Q: What does r2SCAN+U give for Ba3MnNb2O9 in P-3m1 (at 600 K)?
A: The frequency at which the normalised accumulated lattice thermal conductivity reaches 50% is 68 cm⁻¹ and the frequency at which the normalised accumulated lattice thermal conductivity reaches 90% is 295 cm⁻¹.

Task: estimate the r²SCAN result for rhombohedral B4C in R-3m (at a temperature of 600 K).
Answer: frequency at which the normalised accumulated lattice thermal conductivity reaches 50% 203 cm⁻¹ and frequency at which the normalised accumulated lattice thermal conductivity reaches 90% 456 cm⁻¹

Q: What does r²SCAN give for radium actinium platinum oxide (RaAc2PtO5) in P4/mbm (at a temperature of 300 K)?
A: The frequency at which the normalised accumulated lattice thermal conductivity reaches 50% is 61 cm⁻¹ and the frequency at which the normalised accumulated lattice thermal conductivity reaches 90% is 252 cm⁻¹.

Q: What does r²SCAN give for Ca4P6N12S in I-43m (at 300 K)?
A: The frequency at which the normalised accumulated lattice thermal conductivity reaches 50% is 114 cm⁻¹ and the frequency at which the normalised accumulated lattice thermal conductivity reaches 90% is 461 cm⁻¹.

Task: estimate the r²SCAN result for ZnTi(BO3)2 in P21/c (at a temperature of 300 K).
Answer: frequency at which the normalised accumulated lattice thermal conductivity reaches 50% 81 cm⁻¹ and frequency at which the normalised accumulated lattice thermal conductivity reaches 90% 322 cm⁻¹

Q: What does r²SCAN give for orthorhombic BaH2 (at a temperature of 300 K)?
A: The frequency at which the normalised accumulated lattice thermal conductivity reaches 50% is 58 cm⁻¹ and the frequency at which the normalised accumulated lattice thermal conductivity reaches 90% is 96 cm⁻¹.

Q: What does r²SCAN give for magnesium cadmium sulfide (MgCdS2) in I41/amd (at a temperature of 300 K)?
A: The frequency at which the normalised accumulated lattice thermal conductivity reaches 50% is 32 cm⁻¹ and the frequency at which the normalised accumulated lattice thermal conductivity reaches 90% is 167 cm⁻¹.

Q: What does r2SCAN+rVV10 give for potassium yttrium telluride (KYTe2) in R-3m (at a temperature of 300 K)?
A: The frequency at which the normalised accumulated lattice thermal conductivity reaches 50% is 58 cm⁻¹ and the frequency at which the normalised accumulated lattice thermal conductivity reaches 90% is 109 cm⁻¹.

Task: estimate the r²SCAN result for GeRuS in Pmn21 (at a temperature of 300 K).
Answer: frequency at which the normalised accumulated lattice thermal conductivity reaches 50% 90 cm⁻¹ and frequency at which the normalised accumulated lattice thermal conductivity reaches 90% 177 cm⁻¹

Task: estimate the r2SCAN+rVV10 result for WMoTe4 in P-6m2 (at 600 K).
Answer: frequency at which the normalised accumulated lattice thermal conductivity reaches 50% 50 cm⁻¹ and frequency at which the normalised accumulated lattice thermal conductivity reaches 90% 90 cm⁻¹

Q: What does r2SCAN+rVV10 give for ZnIn2TeSe3 in P1 (at a temperature of 300 K)?
A: The frequency at which the normalised accumulated lattice thermal conductivity reaches 50% is 32 cm⁻¹ and the frequency at which the normalised accumulated lattice thermal conductivity reaches 90% is 61 cm⁻¹.

Task: estimate the r2SCAN+U result for yttrium iron oxide (YFeO4) in I41/amd (at a temperature of 300 K).
Answer: frequency at which the normalised accumulated lattice thermal conductivity reaches 50% 75 cm⁻¹ and frequency at which the normalised accumulated lattice thermal conductivity reaches 90% 187 cm⁻¹